Computed values

crystal & space group & system & theory & remark & result \\
\hline
Bi2MnNiO6 & P21/c & - & r2SCAN+rVV10 & - & largest on-site spin moment 2.741 Bohr magnetons \\
Rb2GeCl4Br2 & I4/mmm & neutral Rb vacancy, 36-atom cell, from the pure elements & GAM & doubtful: it includes the strain energy of another functional's geometry & E$_f$ 4.69 eV \\
VCr5 & Cmmm & neutral Cr vacancy (next to 8 Cr), 24-atom cell & DFT-HSE06 & - & density of states N(E) averaged over approximately E$_F$ ± 0.4 eV 0.492 states/eV per atom \\
Y$_6$ZnSe$_5$ (010) surface & C2/m & t$_{film}$ = 12.1 Å & DFT-r2SCAN & - & mean NN distance 2.809 Å; vertical distance between the film's topmost and bottommost nuclei 10.40 Å; minimum interatomic distance 2.683 Å \\
Pd$_5$Ag$_4$ & I4/mmm & neutral V$_{\mathrm{Ag}}$ defect, 27-site supercell, μ_Ag at the Ag-rich limit & PET-OMat-S (machine-learned potential) & - & E$_f$ 1.32 eV \\
SrInBF$_6$ & P1 & 2D sheet, 1-layer slab & DFT-HSE06 & doubtful: it includes the strain energy of another functional's geometry & formation energy from the elements -3.05 eV per atom \\
Na$_2$LaBiTe$_4$ & P2/m & neutral V$_{\mathrm{Na}}$ defect (site 2 of 2), 32 atoms/cell & DFT (LDA) & - & calculated largest eigenvalue gap in the neighborhood of the Fermi level 1.218 eV; calculated ε(lowest unoccupied) − ε(highest occupied) 0.000 eV \\
Cu4Zn2SiGeS4Te4 & Amm2 & - & PET-MAD-S 1.6 (machine-learned potential) & - & compression modulus 65 GPa \\